Computed values

Within GGA-PBEsol, Hf2ZrScSi2Ge2 [Pm, No. 6] is found to have a density of states N(E) averaged over approximately E_F ± 0.4 eV of 0.389 states/eV per atom and a mixing energy relative to HfZrSiGe and HfScSiGe in the Pmn21 structure of 0.697 meV atom⁻¹.

Within r²SCAN, nitrogen-site silicon (SiN) in Al2GaBNP3 [Amm2, No. 38] (1 out of 4) (remark: doubtful: it includes the strain energy of another functional's geometry) is found to have a substitutional energy of 3.41 eV.

Within LDA, Bi substituting for Mo (next to 6 Se) in Mo2SSe3 [P3m1] (1 in 8) (remark: doubtful: it includes the strain energy of another functional's geometry) is found to have a substitutional energy of 5.59 eV.

ordered Mg0.75Zn0.25Se0.5S0.5 [P4/mmm, No. 123] was studied in PW91, where its theoretical energy gap equals 0.00 eV.

Within GGA-PBE, MoCr2Si6 [C222, No. 21] is found to have a V/N of 12.5 A^3/atom.

A (10-10)-oriented surface of AcN [P63mc, No. 186] (film thickness 3.7 Å) was studied in GGA-PBEsol, where its theoretical energy gap equals 0.23 eV.

The (110) surface of V2WTi [Fm-3m] (8.7 Å film) was studied in WC (remark: doubtful: it includes the strain energy of another functional's geometry), where its surface formation energy equals 2.55 J m⁻².

In substituting for Pb in matlockite (PbFCl) [P4/nmm] (under -1.5% of biaxial strain in the (001) plane, 25% In) was studied in mBJ, where its theoretical energy separation between the highest filled and lowest empty states equals 0.749 eV.

Within GGA-PBEsol, L21 TiRu2Al is found to have a density of states N(E) averaged over approximately E_F ± 0.2 eV of 0.879 states/eV per atom and a ⟨v_F⟩ of 3.430 10⁵ m/s.

Within GGA-PBE, a (11-20)-oriented surface of Sn2CGe [R3m, No. 160] (film thickness 4.0 Å) is found to have an ionization potential (IP) of 4.50 eV.

Within GGA-PBEsol, a (010)-oriented surface of ordered Ga0.5Al0.5As [Cm, No. 8] (film thickness 4.0 Å) is found to have a surface formation energy of 0.62 J m⁻².

Within LDA, an ultrathin sheet of ordered Hf0.5Zr0.5SSe [Cm, No. 8] (3L) (remark: doubtful) is found to have an ionization potential (IP) of 5.94 eV.

Within PET-OMAD-S (machine-learned potential), a (010)-oriented surface of TiRe [Cmmm, No. 65] (film thickness 18.2 Å) is found to have a surface formation energy of 2.61 J m⁻².

HfTi2Nb3C6 [C2/m] was studied in MACE-MPA-0 (machine-learned potential), where its Hill shear modulus equals 190.0 GPa, its E_VRH equals 468.0 GPa and its maximum zone-centre vibrational frequency of the computational cell equals 714.4 cm⁻¹.

Within vdW-DF-cx, BaSr2CdFe2O6 [Cm, No. 8] is found to have a V/N of 14.5 A^3/atom.

Within BLYP, the neutral lithium interstitial (Li_i) in ordered In0.5Ga0.5P0.5Sb0.5 [Pmm2, No. 25] (relative to the pure elements, supercell of 32 atoms) (remark: doubtful: it includes the strain energy of another functional's geometry) is found to have a formation energy of 0.08 eV.